Simulation summary

GaAs, complex of S incorporated on the As sublattice and Sn incorporated on the Ga sublattice, charge 0, atom: S with 3 Ga at 2.36 to 2.37 Å, part of the defect by PBEsol ΔSCF on r²SCAN geometries (remark: such values missed their lab check, which had only other elements; one k-point can split like atoms by about 0.3 eV) -> S 2p core-level shift with respect to S_As in the +1 charge state -1.09 eV